Computed values

DFT-HSE06 predicts that Ge₂SbTi₃Zr₃ (P6̄2m) has a density of states within about 0.2 eV of the Fermi level of 0.329 states/eV per atom. DFT-r2SCAN gives orthorhombic tungsten phosphide (+1% equibiaxial strain in (010)) a density of states within about 0.2 eV of the Fermi level of 0.386 states/eV per atom, an energy relative to the unstrained cell of 4.506 meV/atom and a mean in-plane stress, positive in tension of 4.867 GPa. DFT-HSE06 gives CuNi₂Sn (I4/mmm) (+1% equibiaxial strain in (001)) (remark: doubtful: it relaxed to a cell whose proportions differ from the given one's by over 8%) a density of states within about 0.2 eV of the Fermi level of 0.391 states/eV per atom, a mean Fermi velocity of 8.488 10⁵ m/s, an energy relative to the unstrained cell of 0.269 meV/atom and a mean in-plane stress, positive in tension of 0.316 GPa. DFT-HSE06 predicts that Sc2NiZn (Amm2) has a density of states within about 0.2 eV of the Fermi level of 0.588 states/eV per atom and a mean Fermi velocity of 3.104 10⁵ m/s.